[r2SCAN] orthorhombic CrAl2B2 (space group Imm2, No. 44) (remark: doubtful: it includes the strain energy of another functional's geometry): formation energy = 0.14 eV per atom
[r2SCAN] trigonal HfTaZrN3 (space group P3m1, No. 156) (remark: doubtful: it includes the strain energy of another functional's geometry): formation energy = -1.66 eV per atom
[PBE] trigonal CoIr2Si6 (space group P-3m1, No. 164): formation energy = -0.48 eV per atom
[PBE+D3(BJ)] rhombohedral ScSbSe2Te (space group R3m, No. 160): formation energy = -0.82 eV per atom
[MACE-MPA-0 (machine-learned potential)] hexagonal Ba3SrTa2O9 (space group P63/mmc, No. 194): formation energy = -3.13 eV per atom
[LDA] tetragonal CuSnO2 (space group P4mm, No. 99) (remark: doubtful: it relaxed to a cell whose proportions differ from the given one's by over 8%): formation energy = -1.00 eV per atom
[WC] monoclinic Ga2Al2N3P (space group Pm, No. 6) (remark: doubtful: it includes the strain energy of another functional's geometry): formation energy = -0.67 eV per atom
[r2SCAN] tetragonal Na2TaNbO6 (space group P4/m, No. 83) (remark: doubtful: it includes the strain energy of another functional's geometry): formation energy = -2.78 eV per atom
[PW91] tetragonal Sr2PbTiO6 (space group P4/mmm, No. 123): formation energy = -2.44 eV per atom
[PBE] trigonal NaAgCl2 (space group P3m1, No. 156): formation energy = -1.14 eV per atom
[r2SCAN] cubic K2PbIF6 (space group Fm-3m, No. 225): formation energy = -2.06 eV per atom
[PBE] hexagonal RbBa2PCl2 (space group P-6m2, No. 187): formation energy = -1.71 eV per atom